Within HSE06 on r²SCAN geometries, an In atom (bonded to 4 O; 3.51 Å from the defect) at an O vacancy holding one H (charge +1; as H on metal; the missing O was bonded to 2 In, 1 Ga and 1 Zn; nearest metals In at 2.0 Å, Zn at 2.2 Å, In at 2.8 Å, Ga at 3.3 Å and Ga at 3.5 Å) in amorphous InGaZnO4 quenched at 270 K/ps (remark: such values missed their lab check, which had only other elements; a learned potential made the glass; includes a lasting rearrangement of the glass) is found to have an indium-115 quadrupolar coupling C_Q of -162 MHz.